Simulation summary

compound & space group & case & theory & remark & top zone-centre optical mode [cm⁻¹] \\
\hline
ordered Ta$_3$Te$_{1.5}$S$_{0.5}$ & Amm2 & -1% uniaxial strain along [010] & rVV10 & without LO-TO splitting & 285 \\
SSc$_2$Se$_2$ & R$\bar{3}$m & - & r²SCAN+D3(BJ) & without LO-TO splitting & 317 \\
Al$_3$Rh$_2$Ta & P4/mmm & - & HSE06 & without LO-TO splitting & 413 \\
MgCdZnMoO6 & R3 & - & SevenNet-l3i5 (machine-learned potential) & without LO-TO splitting & 738 \\